Computed values

| Compound | Space group | System | Functional | Result |
|---|---|---|---|---|
| AlGe2Sb | No. 122 | - | DFT-LDA | theoretical energy band gap 0.30 eV |
| ordered Sn0.125Ge0.125Si0.75 | No. 8 | - | r2SCAN meta-GGA | enthalpy of formation 0.08 eV atom⁻¹ |
| ZrHf2SSe5 | P3m1 | -1.5% uniaxial strain along [11-20], other dimensions held | r2SCAN0 | theoretical direct gap E_g,dir 2.428 eV |
| ordered In0.8Ga0.2As | No. 44 | - | PET-OMat-S (machine-learned potential) | bulk modulus B 50 GPa |
| V3C2N | No. 71 | under biaxial strain of +0.5% in the (001) plane | MS-PBEl | DOS within ~0.2 eV of E_F 0.612 states/eV per atom |
| Ag2CdPbO4 | No. 121 | - | revTPSS | DOS within ~0.4 eV of E_F 0.445 states/eV per atom |
| ordered Ti2BiSb0.5As2.5 | No. 6 | - | DFT (PBEsol) | DOS within ~0.4 eV of E_F 0.359 states/eV per atom; VRH shear modulus G 60.11 GPa; VRH Young's modulus 152.2 GPa; Γ-point frequency of the computational cell's topmost phonon branch 318.4 cm-1; ΔE_mix vs. Fmm2 Ti2BiSb3 and Fmm2 Ti2BiAs3 6.733 meV per atom; VRH Poisson's ratio 0.266 |
| CdZn4Te5 | P3m1 | +1% biaxial strain in the (0001) plane | r2SCAN meta-GGA | volume 30.3 Å3/atom |